Simulation summary

According to RPBE//rev-vdW-DF2, the reaction SiH3CH3* → CH3* + SiH3* on Co/Si-terminated CoSi(100) precovered with 1.9 (Cp) per nm² (1.56 nm² cell) (remark: it may split as it lands) has a reaction barrier measured from the adsorbed reactant of 1.30 eV.
According to r²SCAN+rVV10, initially adsorbate-free 4H-SiC(11-20) bearing 3.7 adsorbed HCl per nm² (A = 1.07 nm² per surface cell) (remark: from a provisional projection) has an ICOHP(H-C), mean for added H bonded to 1 C of -8.02 eV and a mean H-C bond order (ICOBI) for added H bonded to 1 C of 0.87.
According to HSE06 hybrid DFT, a Ni atom occupying a Ti lattice site in anatase titanium(IV) oxide (I4₁/amd) (charge +2, spin 1, about C2 symmetry, nucleus: O with 3 Ti at 1.91 to 2.00 Å, 2.72 Å from the atom with the most spin, mean of 2 alike) (remark: a lower, rearranged state exists) has an isotropic part of the ¹⁷O hyperfine tensor of -3.87 MHz, an anisotropic ¹⁷O hyperfine coupling constant b (A∥ = a + 2b) of -3.10 MHz, a ¹⁷O nuclear quadrupole coupling e²Qq/h of -1.21 MHz, an EFG asymmetry parameter η of 0.89, a Voronoi spin population of the atom of 0.034 electrons and a PAW-sphere s spin population of the atom of 0.001 electrons.
According to RPBE//rev-vdW-DF2, dissociation of H from adsorbed BH₂OC(CH₃)(CHC(CH₃)(O)), leaving BHOC(CH₃)(CHC(CH₃)(O))* with H* also adsorbed, at Rh(100) (remark: not checked against measurements; a lower, chelated state may have been missed; a bond is so stretched that an adsorbate may be little more than its pieces) has a reaction energy with each species adsorbed separately of -0.31 eV.
According to HSE06 hybrid DFT, the F-for-O substitution in amorphous Ga-Zn oxide with 1 Ga to every 5 Zn (on O site, pre-defect bond distances 1.87 Å to Ga and 2.02/2.03/2.12 Å to Zn, E_C − E_F = 0, w.r.t. ½F₂ and ½O₂) (remark: a learned potential made the glass; not checked against measurements; one site in one model; includes a lasting rearrangement of the glass) has a formation energy in charge state +1 of -0.96 eV.
According to harmonic transition-state theory on r²SCAN+rVV10//rev-vdW-DF2, the reaction Ru(MeCp)2* + O* → Ru(cyclo[C(CH2)CHCHCHCH])(MeCp)* + OH* on Ru(0001) precovered with 7.5 O per nm² (lateral cell area: 1.59 nm²) (remark: the same calculation in rev-vdW-DF2 missed its lab check on clean surfaces' barriers; may be too fast, as any rise to the separated fragments isn't counted) has a log10 of the site-normalized forward rate constant in s⁻¹ at unit coverages, 200 °C of -4.2, a log10 of the site-normalized forward rate constant in s⁻¹ at unit coverages, 300 °C of -1.2 and a log10 of the site-normalized forward rate constant in s⁻¹ at unit coverages, 400 °C of 1.0.
According to r2SCAN meta-GGA, the polar Pca2₁ phase of ZrO₂ with 6.25 cat.% La and Cl on 3.12% of anion sites (cell and ions relaxed to zero stress, single Zr₃₀La₂O₆₂Cl₂ SQS cell, single-domain state, 1 along the long axis, 3 along P measured from the fluorite phase) (remark: not checked against measurements) has a stiffness coefficient C44 of 77 GPa, a stiffness coefficient C55 of 75 GPa and a stiffness coefficient C66 of 103 GPa.
According to PBEsol ΔSCF on r²SCAN+rVV10 geometries, an N atom (bonded to 2 C and Hf; one of 2 alike) of intact adsorbed HfCp(NMe2)3 on bare (111)-oriented aluminum surface (adsorbate coverage of 0.91 per nm²) (remark: its lab check passed, but had no case like this; the hole is probably overscreened in this small cell; a charge-transfer final state, so the main line may lie higher) has a binding energy of the N 1s photoemission line (zero at the Fermi level, calibrated using one measured line) of 399.44 eV.
At the HSE06 on r²SCAN geometries level, 7.6×10²⁰ cm⁻³ Mg-doped SiC (polytype 3C, F-43m, C-site dopant fraction 1.56%) (ordered doping, neutral 3m-symmetry centers, lattice parameters constrained to undoped r2SCAN values, excluding spin-orbit coupling) (remark: not checked against measurements) shows a computed E_C − E_V of the undoped host of 2.223 eV.
At the r²SCAN on HSE06 geometries level, an Y atom occupying an Al lattice site in wurtzite aluminium nitride (charge +1, spin 1/2, about Cs symmetry, nucleus: Al with 4 N at 1.85 to 1.91 Å, 1.91 Å from the atom with the most spin, mean of 2 alike) (remark: the isotropic part lacks core polarization) shows an a_iso(²⁷Al) of -22.7 MHz and a ²⁷Al dipolar hyperfine coupling b (A_∥ = a_iso + 2b) of 0.48 MHz.
According to r2SCAN meta-GGA, Zn migration along the coincidence-lattice interface of Cu(111) with Si-terminated 3C-SiC(111) (coincidence-site match of 13:9 surface cells, θ = 13.9°, SiC strain -1.4%, -1.4%) (remark: this method missed its lab check; an idealized interface) has an energy barrier for migration along [-101] of the pair formed by Zn on a Cu site and a Cu vacancy of 0.72 eV and an energy barrier for migration along [1-21] of the pair formed by Zn on a Cu site and a Cu vacancy of 0.72 eV.
According to ωB97M(2) with measured sublimation enthalpies and rev-vdW-DF2's formation energy of the solid, the reaction MoH2Cp2(g) + 3 SiH3Cl(g) → MoSi2(s) + cyclo[CH(SiCl3)CHCHCHCH](g) + CpH(g) + 5 H2(g) (remark: the same calculation in ωB97M-V missed its lab check) has a heat of reaction at 298 K (ΔH) of -1.91 eV.
At the r²SCAN on HSE06 geometries level, a Li atom occupying a Ga lattice site in zinc-blende gallium monophosphide (charge -1, spin 1/2, about C3v symmetry, nucleus: Ga with 4 P at 2.34 to 2.38 Å, 2.34 Å from the atom with the most spin, mean of 3 alike) shows a Voronoi spin population of the atom of 0.002 electrons.
At the r²SCAN ΔSCF on r²SCAN+rVV10 geometries level, a surface W atom (bonded to 10 W, and to C of the adsorbate; level with the adsorbate-free surface's top heavy atom) beside intact adsorbed C2H4 on bare W(110) (coverage 0.88 per nm²) (remark: its lab check passed, but had no case like this) shows a binding energy of the W 4f7/2 photoemission line (zero at the Fermi level, calibrated using one measured line) of 31.28 eV, an E_B(W 4f7/2) − E_B(substrate W 4f7/2) of -0.12 eV, a W 4f7/2 XPS shift due to initial-state effects, measured from the substrate's own peak of 0.02 eV and a screening component of the substrate-referenced tungsten 4f7/2 binding-energy shift of -0.14 eV.
According to harmonic transition-state theory on r²SCAN+rVV10//rev-vdW-DF2, the reaction Ir(Me-amd)(CO)2* → Ir(CO)2* + Me-amd* on Ir(111) precovered with 5.0 C2H5 per nm² (1.61 nm² cell, Me-amd: N,N'-dimethylacetamidinate) (remark: the same calculation in rev-vdW-DF2 missed its lab check on clean surfaces' barriers; the barrier may be far too high, as the path may not begin at the reactant's lowest pose; the saddle has no imaginary mode on a rigid slab; the saddle is mainly another motion than the bond's breaking; may be too fast, as any rise to the separated fragments isn't counted) has a log10 k_fwd (s⁻¹) at 200 °C of -3.3, a log10 k_fwd (s⁻¹) at 300 °C of -0.7, a log10 k_fwd (s⁻¹) at 400 °C of 1.1 and a log10 of the unblocked reaction probability per gas-surface encounter at 300 °C (no blocking by the layer) of -5.4.
At the r2SCAN meta-GGA level, the Cu_Ni substitutional defect at the (111) twin boundary in MnP-type NiSi (replacing the least crowded nickel atom, one solute atom for every 1.14 nm²) (remark: not checked against measurements) shows an energy of the segregated solute minus that of the solute on a substitutional site in bulk NiSi of -0.47 eV.
At the HSE06 hybrid DFT level, a Sr atom occupying an Al lattice site in luzonite Ga₀.₇₅Al₀.₂₅As (P-43m) (ordered alloy) (remark: a lower state may be missing; not checked against measurements) shows a (0/1-) defect level above the top of the valence band of 0.44 eV and a (0/1-) defect level below the bottom of the conduction band of 1.23 eV.
At the r²SCAN+rVV10//rev-vdW-DF2 level, *CF₃ → *CF₂ + *F over Pt(111) (remark: not checked against measurements) shows a reaction energy with each species adsorbed separately of 0.61 eV.
According to ωB97X-D3(BJ), gaseous Pt(CO)3(py)⁻ (doublet, in loosely held pieces, anion of: tricarbonyl(pyridine)platinum) has a Pt-C distance (min.) of 1.903 Å and a distance between Pt and N of 6.975 Å.
At the binary-encounter-Bethe (BEB) theory on G0W0 levels//ωB97X-D3(BJ) level, gaseous LaH(NEtMe)2 (name: bis(ethylmethylamido)hydridolanthanum) (remark: not checked against measurements) shows a total ionization cross section at an incident electron energy of 50 eV of 29.7 Å², a total ionization cross section at an incident electron energy of 70 eV of 30.8 Å², a total ionization cross section at an incident electron energy of 100 eV of 29.6 Å², a total ionization cross section at an incident electron energy of 200 eV of 23.0 Å², a total ionization cross section at an incident electron energy of 500 eV of 13.3 Å² and a total ionization cross section at an incident electron energy of 1000 eV of 7.99 Å².
According to ωB97M-V//ωB97X-D3(BJ), gaseous Pt(CH3O)3F3 has a multiplicity of the electronic ground state of 3.
At the HSE06 on r²SCAN geometries level, a Ga atom (bonded to 4 O at 1.80 to 1.90 Å) in amorphous In-Ga-Zn oxide (In:Ga:Zn = 1:3:2) (defect-free, quenched sample 6) (remark: such values missed their lab check; a learned potential made the glass; the sign means little, as η is near 1) shows a ⁷¹Ga quadrupole coupling constant (C_Q) of -16.3 MHz.
At the r²SCAN+rVV10 on rev-vdW-DF2 geometries level, an ordered monolayer of the phosphonic acid C12H11O3P (R-PO(OH)2 → RPO3H* + H*, R = biphenyl-4-yl, H* on a surface anion) on clean GaN(10-10) surface (packing density 3.04 molecules/nm², 1 per supercell) (remark: this kind of calculation missed its lab check; such changes were mostly too negative; protons moved, so the layer isn't quite the equation's product) shows a work function shift ΔΦ on coating (vacuum-level step, excluding band bending) of 0.89 eV.
At the ωB97X-D3(BJ) level, the gas-phase protolysis NiCp(NO) + N2H4 → Ni(NH2NH)(NO) + CpH (remark: spin-contaminated) shows an activation entropy ΔS‡ at 298 K and 1 bar for the singlet pathway from isolated reactants of -136.2 J/(mol K) and a change in zero-point energy on going from the free reactants to the singlet transition state of -12.1 kJ/mol.